At the r2SCAN+rVV10 level, a top Y atom (originally bonded to 5 O) carrying 2 CF3COO (the surface has 2 H on its O atoms) on pristine bixbyite Y$_{2}$O$_{3}$(111) surface (1.94 nm^2 surface supercell) (remark: a state may be metastable) shows a QTAIM charge of the Y atom of 2.16 e, a summed ligand Bader charge of -1.75 e, a Δz(Y), outward positive of -0.01 Å, a shortest bond distance from the Y atom to the surface of 2.08 Å and a residual coordination number of the Y atom to the surface of 3.
According to r2SCAN+rVV10, the etch step *TiCl2 + HCl(g) → *TiCl2-Cl + H (on 1 O), where Cl is shared with Ti (HCl splitting its H-Cl bond) on rutile TiO$_{2}$(110) slab chlorinated to 2.6 terminal Cl and 2.6 bridging Cl per square nanometer (site with one Ti having initial d(Ti–O) = 1.83, 1.84, 1.96, 2.01 Å and d(Ti–Cl) = 2.47, 2.50 Å, cell area 1.15 nm²) (remark: includes the strain of a crowded layer; other bonds change too; sensitive to the slab's thickness; the product isn't quite the equation's) has a zero-point correction to ΔE$_{r}$, infinitely separated reactants to product of 0.18 eV.
At the r2SCAN ΔSCF level, an O atom (neighbours Zn at 1.90 Å (which has 4 O), Zn at 1.97 Å (4 O), Zn at 2.01 Å (4 O), In at 2.07 Å (5 O); 2.3 Å from the defect) at an O vacancy (charge +2; the missing O was bonded to 2 In and 2 Zn; nearest metals In at 2.2 Å, Zn at 2.3 Å, Zn at 2.5 Å, In at 2.7 Å and Zn at 2.9 Å) in a-In-Zn-O (cation ratio In:Zn = 1:1) (remark: not checked against measurements; a learned potential made the glass; includes a lasting rearrangement of the glass; without the cell's charged background, about 0.2 eV higher per unit of positive charge) shows an O 1s binding energy relative to the average for oxygen in the defect-free film of 0.43 eV.
According to PBEsol ΔSCF on r2SCAN+rVV10 geometries, a surface Ga atom (bonded to 3 N, and to C of the adsorbate; 0.1 Å above the adsorbate-free surface's top heavy atom; one of 2 alike) beside reacted GaMe3 (split into CH3Ga (on Ga and N) and 2 × CH3 (on Ga)) on bare GaN(10-10) (coverage 1.01 per nm²) (remark: its lab check passed, but had no case like this; its calibration, in a metal, may not carry over; other products may be lower) has a Ga 2p3/2 BE (vs. E$_{vac}$ of the adsorbate-free surface, one-point calibration to experiment) of 1121.46 eV.